First-principles data

compound	system	method	remark	surface energy [J/m2]	expt.
2H-metallic silver	(10-11) surface, 10.9 Å film	PBEsol+D3(BJ)	doubtful: it includes the strain energy of another functional's geometry	1.68	Ag (Fm-3m): mean surface energy 1.13 J/m² (solid-vapor)